DFT results

[B2GP-PLYP-D3(BJ)//ωB97X-D3(BJ)] gaseous Rh(C5Me5)(cod), name: (1,5-cyclooctadiene)(pentamethylcyclopentadienyl)rhodium (remark: not checked against measurements): vertical ionization energy = 6.42 eV, adiabatic ionization energy (AIE) = 6.13 eV
[r2SCAN] glassy InGaZnO4, Zn atom (bonded to 5 O; 2.81 Å from the defect) at an O vacancy holding two H (charge 0; as two H on metals; the missing O was bonded to 3 In and 1 Zn; nearest metals Zn at 1.9 Å, In at 2.2 Å, In at 2.2 Å, In at 2.3 Å and Zn at 3.0 Å) (remark: not checked against measurements; a learned potential made the glass; with the core hole its sign may differ): Zn 1s binding energy shift in the initial-state approximation, relative to the Zn mean in the pristine film = 0.12 eV, defect-induced initial-state shift in the Zn 1s binding energy of the same atom = 0.10 eV
[r2SCAN on r2SCAN+rVV10 geometries] amorphous Al2O3 with 7.2 OH per nm², surface Al atom (bonded to 4 O, and to N of the adsorbate; 1.7 Å below the adsorbate-free surface's top heavy atom) beside intact adsorbed trimethyl(pyrrolidino)silane, coverage 0.90 per nm² (remark: one small patch, and a learned potential made the glass; the surface is metastable, as it has a lower form; a bond of the surface opens): initial-state Bader charge of Al (no core hole) = 2.51 e, atoms-in-molecules (AIM) charge on Al with the core vacancy present and its charge counted = 2.88 e
[rev-vdW-DF2//r2SCAN+rVV10] wurtzite ZnO(0001) hydroxylated with 5.6 bridging OH per nm², after substitution of 5.5 OH per nm² by Cl, reaction OH(surface) + 1/2 Cl2(g) → Cl(surface) + 1/2 O2(g) + 1/2 H2(g), A = 1.08 nm² per surface cell (remark: not checked against measurements; the polar slab has an unscreened field): integral reaction energy at this coverage, averaged from zero coverage = 0.67 eV
[LAK on r2SCAN geometries] a-In–Ga–Zn–O with cation ratio In:Ga:Zn = 2:2:1, O atom (bonded to 3 Ga; 3.39 Å from the defect) at interstitial H (charge -1; as a hydroxyl; nearest metals Ga at 2.4 Å, In at 2.6 Å, In at 2.7 Å, In at 3.2 Å and In at 3.2 Å) (remark: such values missed their lab check; a learned potential made the glass; metals trap two of the electrons, and in HSE06 such forms are almost never as stable as charge +1; includes a lasting rearrangement of the glass): nuclear quadrupole coupling constant C_Q of ¹⁷O = 5.46 MHz
[B3LYP-D4/C-PCM] the third transition state in the aqueous cleavage of the Si-O bond of Si(OH)3-OSi(OH)3 (a cluster model of SiO2) by water (helped by NH4⁺), 3 further explicit waters, etchant at 1 mol/L, associative path; at this point: H transfer: Si-O bond distance (bond to the leaving group) = 1.890 Å, unsigned wavenumber of the imaginary mode = 579 cm⁻¹
[HSE06 ΔSCF on r2SCAN+rVV10 geometries] NH2/NH-terminated β-Si3N4(0001) with 6.0 NH2 nm⁻² and 6.0 NH nm⁻², C atom (in C2F3O2, which has no bond to the surface; bonded to 3 F and C) of reacted CF3COOH (split into C2F3O2 (with no bond to the surface) and H (on N)), 0.67 nm⁻² coverage (remark: not checked against measurements; other products may be lower): C 1s BE shift (reference: C attached to C and 3 F in CF3COOH vapor) = -3.11 eV
[scalar-relativistic MP2] free pair of neutral silicon and iridium atoms, energies in the center-of-mass system, classical scattering by the repulsive branch of the lowest state identified (remark: not checked against measurements): diffusion cross section at 100 eV = 3.86 Å², diffusion cross section at 300 eV = 2.45 Å², diffusion cross section at 1000 eV = 1.29 Å²